First-principles data

r²SCAN predicts that CaFeSiB₃ (space group I4/mmm, No. 139) has a maximum atomic magnetic moment μ_max of 2.58 μB, a magnetisation μ_0M of 0.00 T, a modulus of the electron spin polarization P(E_F) of 0.0 % and a ferromagnetic stabilization energy relative to the lowest competing magnetic order of -34 meV per magnetic atom.
r²SCAN+U predicts that VOF (space group P2₁/c, No. 14) has a maximum atomic magnetic moment μ_max of 1.51 μB, a magnetisation μ_0M of 0.70 T and a ferromagnetic stabilization energy relative to the lowest competing magnetic order of 1 meV per magnetic atom.
r²SCAN gives the vanadium chromium boride V₃Cr₂B₁₂ (space group R-3m, No. 166) a maximum atomic magnetic moment μ_max of 1.64 μB, a magnetisation μ_0M of 0.00 T and a modulus of the electron spin polarization P(E_F) of 0.0 %.
r²SCAN gives the cobalt hydride Co₈H (space group P-3m1, No. 164) a maximum atomic magnetic moment μ_max of 1.98 μB, a magnetisation μ_0M of 1.87 T, a modulus of the electron spin polarization P(E_F) of 65 % and a ferromagnetic stabilization energy relative to the lowest competing magnetic order of 142 meV per magnetic atom.
r²SCAN+U gives K2CoPdF6 (space group P21/c) a maximum atomic magnetic moment μ_max of 2.57 μB, a magnetisation μ_0M of 0.08 T and a ferromagnetic stabilization energy relative to the lowest competing magnetic order of -131 meV per magnetic atom.
r²SCAN predicts that Ca2MnOsO6 (space group P21/m) has a maximum atomic magnetic moment μ_max of 3.15 μB, a magnetisation μ_0M of 0.00 T and a ferromagnetic stabilization energy relative to the lowest competing magnetic order of -311.5 meV per magnetic atom.
r²SCAN gives the mercury technetium fluoride HgTcF₆ (space group P4/m, No. 83) a maximum atomic magnetic moment μ_max of 1.67 μB, a magnetisation μ_0M of 0.00 T and a ferromagnetic stabilization energy relative to the lowest competing magnetic order of -31 meV per magnetic atom.
r²SCAN gives YMnAl (space group P4122) a maximum atomic magnetic moment μ_max of 3.76 μB, a magnetisation μ_0M of 0.00 T, a modulus of the electron spin polarization P(E_F) of 0.0 % and a ferromagnetic stabilization energy relative to the lowest competing magnetic order of -155.3 meV per magnetic atom.